Calculated properties

formula  space group  method  result
Rb4Ca3H10  I4/mmm  HSE06  calculated E_g 4.30 eV
Mg8PdBi2 intermetallic  C2/m  r²SCAN  hyperbolic bandwidth 0.00 eV; mean imaginary part of the interband dielectric function from 800 to 2500 nm 35
Na4Pu3SbS8  R-3m  r²SCAN  net magnetic moment μ 0.94 μ_B/atom
ordered Rb0.5K0.5ZnAs  P-3m1  r²SCAN+rVV10  E_form -0.58 eV per atom